[r2SCAN] amorphous InGaZnO4, O atom (bonded to 1 In, 1 Ga and 2 Zn; 3.59 Å from the defect) at an O vacancy (charge +2; the missing O was bonded to 1 In, 1 Ga and 2 Zn; nearest metals Zn at 1.9 Å, Ga at 2.1 Å, Zn at 2.5 Å, In at 3.0 Å and Ga at 3.1 Å) (remark: such values missed their lab check; a learned potential made the glass): quadrupole coupling C_Q of ¹⁷O = 2.62 MHz, field-gradient asymmetry η = 0.28